BaZrO3(110) (Pm-3m)/P2O5(100) (Pnma) by r2SCAN+rVV10 → W_sep 1.26 J/m², shortest nearest-neighbour distance across the interface 1.50 angstrom, interface dipole barrier -1.50 eV
ZrO2(101) (P4_2/nmc)/Ge2Sb2Te5(0001) (P-3m1) by r2SCAN+rVV10 → W_sep 0.36 J/m², shortest nearest-neighbour distance across the interface 2.99 angstrom, interface dipole barrier 0.12 eV
AgLaOS(001) (P4/nmm)/InAs(100) (F-43m) by r2SCAN+rVV10 → W_sep 1.22 J/m², shortest nearest-neighbour distance across the interface 2.47 angstrom, interface dipole barrier 0.44 eV
BeO(11−20) covered by Ta(110) by r2SCAN+rVV10 (remark: this method failed a lab check: a work of adhesion's change between two substrates) → W_sep 1.34 J/m², W_adh (upper limit 2 × metal surface energy) 1.34 J/m², Young contact angle θY 122 deg
SnSe(111) (Cmcm)/ScPtSb(110) (F-43m) by r2SCAN+rVV10 → W_sep 1.02 J/m², shortest nearest-neighbour distance across the interface 2.66 angstrom, interface dipole barrier 0.14 eV
Ba2PbO4(001) (I4/mmm)/NdSe2(100) (P2_1/c) by r2SCAN+rVV10 → W_sep 0.82 J/m², shortest nearest-neighbour distance across the interface 2.20 angstrom, interface dipole barrier -3.64 eV
Zr-terminated ZrB2(0001) covered by Os(0001) by r2SCAN+rVV10 → W_sep 5.60 J/m², W_adh (upper limit 2 × metal surface energy) 5.60 J/m², Young contact angle θY 58 deg, equilibrium interface separation deq 2.46 angstrom
CaAg(010) (Cmcm)/HfTe2(0001) (P-3m1) by r2SCAN+rVV10 → W_sep 1.12 J/m², shortest nearest-neighbour distance across the interface 3.02 angstrom, CPD -2.02 eV
I4/mmm KrF2(112) on Pbam PbZrO3(100) by r2SCAN+rVV10 → W_sep 2.56 J/m², shortest nearest-neighbour distance across the interface 2.00 angstrom, interface dipole barrier 3.74 eV
Fm-3m Ca(110) on R-3m KErTe2(10-14) by r2SCAN+rVV10 (remark: this method failed a lab check: work of separation) → W_sep 0.54 J/m²
AlInAs2(112) (P-4m2) [zincblende (110)]/InAs(110) (F-43m), lattice match 2 by r2SCAN+rVV10 → W_sep 1.49 J/m², smallest atom-to-atom distance between the two slabs 2.47 angstrom, interface dipole potential step 0.10 eV
CuBSe2(101) (I-42d)/BeSe(110) (F-43m) by r2SCAN+rVV10 → W_sep 0.38 J/m², shortest nearest-neighbour distance across the interface 2.29 angstrom, interface dipole barrier 0.19 eV
TiTc(110) (Pm-3m)/La2Zr2O7(110) (Fd-3m) by r2SCAN+rVV10 (remark: this method failed a lab check: work of separation) → W_sep 1.32 J/m²
Os(10-10) (P6_3/mmc)/RuO2(101) (P4_2/mnm) by r2SCAN+rVV10 → W_sep 3.53 J/m², shortest nearest-neighbour distance across the interface 1.91 angstrom, CPD -0.20 eV
C(0001) (P6_3/mmc)/InOF(100) (Fddd) by r2SCAN+rVV10 (remark: this method failed a lab check: work of separation) → W_sep 0.33 J/m²
In(101) on GaPO4(01−12) (berlinite structure) by r2SCAN+rVV10 (remark: this method failed a lab check: a work of adhesion's change between two substrates) → W_sep 0.46 J/m², W_adh (upper limit 2 × metal surface energy) 0.46 J/m², Young contact angle θY 96 deg
ZrRh3(100) (Pm-3m)/AgInTe2(001) (I-42d) by r2SCAN+rVV10 (remark: this method failed a lab check: work of separation) → W_sep 2.70 J/m²
LaMg3(111) (Fm-3m)/RaF2(111) (Fm-3m) by r2SCAN+rVV10 (remark: this method failed a lab check: work of separation) → W_sep 0.77 J/m²
LaTaO4(100) (P2_1/c)/SrTiO3(110) (Pm-3m) by r2SCAN+rVV10 → W_sep 1.25 J/m², shortest nearest-neighbour distance across the interface 2.38 angstrom, interface dipole barrier -0.31 eV
PtCoO2(01-12) (R-3m)/LiGa(110) (Fd-3m) by r2SCAN+rVV10 → W_sep 2.50 J/m², shortest nearest-neighbour distance across the interface 1.80 angstrom, CPD 0.94 eV
Ca4P2O(001) (I4/mmm)/RuSi(100) (P2_13) by r2SCAN+rVV10 → W_sep 2.27 J/m², shortest nearest-neighbour distance across the interface 2.41 angstrom, interface dipole barrier -1.61 eV
TaO2(100) (P4_2/mnm)/SrO2(001) (I4/mmm) by r2SCAN+rVV10 (remark: this method failed a lab check: work of separation) → W_sep 0.32 J/m²
CuS2(110) (Pa-3)/Nb5B6(010) (Cmmm) by r2SCAN+rVV10 → W_sep 3.99 J/m², shortest nearest-neighbour distance across the interface 2.00 angstrom, CPD 1.36 eV
Nb4AlC3(0001) (P6_3/mmc)/MgCu2(111) (Fd-3m) by r2SCAN+rVV10 → W_sep 3.80 J/m², shortest nearest-neighbour distance across the interface 2.52 angstrom, CPD 0.08 eV
ScAlN2(110) (Pmc2_1) [wurtzite (10-10)]/SrTiO3(110) (Pm-3m) by r2SCAN+rVV10 → W_sep 1.46 J/m², shortest nearest-neighbour distance across the interface 1.78 angstrom, interface dipole barrier -0.26 eV